DFT results

We ran r2SCAN+rVV10 on KNb(AsO4)2 [C2/c] and found that its density is 3.67 g/cm³, its ΔE vs. competing phases is 16 meV/atom and its cohesive energy Ec is 5.01 eV atom⁻¹.
When GdPdAgIn [F-43m] is calculated with r²SCAN, the net spin moment is 0.00 Bohr magnetons per atom.
We ran r²SCAN on intermetallic Mg2Ru5Sn3 [#12] and found that its cell volume per atom is 15.8 Å3/atom.
We ran HSEsol on francium thallium lutetium selenide (FrTlLu2Se4) [#166] and found that its calculated direct band gap is 2.21 eV, its density is 7.81 g/cm³ and its ΔE vs. competing phases is 2 meV/atom.
When Tl3ZnBr5 [I4/mcm] is calculated with r2SCAN+rVV10, the net spin moment is 0.00 Bohr magnetons per atom.
When intermetallic TiV [#227] is calculated with GGA-PBE, the cell volume per atom is 15.3 Å3/atom.
When magnesium vanadium oxide (MgV3O4) [#12] is calculated with r2SCAN+U, the net spin moment is 0.00 Bohr magnetons per atom.
When yttrium nickel silicide (YNiSi3) [#65] is calculated with r²SCAN, the enthalpy of formation is -0.71 eV atom⁻¹.
We ran r2SCAN with spin-orbit coupling, self-consistent on Ba5Mn2Te2F10 [#166] and found that its MCA constant K from self-consistent r2SCAN calculations is -0.46 MJ/m³ and its MCA energy per magnetic atom calculated self-consistently with r²SCAN is -0.623 meV.
We ran r2SCAN fit to orders, mean field on lithium manganese arsenide (LiMnAs) [#129] (transition: Néel) and found that its mean-field Néel temperature T_N from energy mapping is 1625 K.
We ran r2SCAN+rVV10 on magnesium titanium tantalum nitride (MgTi2TaN5) [#8] and found that its net spin moment is 0.00 Bohr magnetons per atom.
We ran r²SCAN on actinium platinum germanide (Ac3Pt4Ge4) [#47] and found that its density is 11.59 g/cm³, its cohesive energy Ec is 5.50 eV atom⁻¹ and its D(EF) is 0.522 per eV per atom.
We ran r2SCAN+U on rubidium silver iron fluoride (Rb2AgFeF6) [#225] and found that its maximum local magnetic moment is 4.06 μ_B, its magnetisation μ0M is 0.00 T and its energy gain of the FM state over the most stable alternative spin configuration is -7 meV per magnetic atom.
When lithium manganese chromium oxide (LiMnCrO3) [#5] is calculated with r2SCAN+U, the enthalpy of formation is -2.23 eV atom⁻¹.
We ran r2SCAN+rVV10 on VSeI [#11] and found that its calculated direct band gap is 0.14 eV.
When PrMo2Si2C [P4/mmm] is calculated with GGA-PBE (remark: 4f moments left out), the net spin moment is 0.00 Bohr magnetons per atom.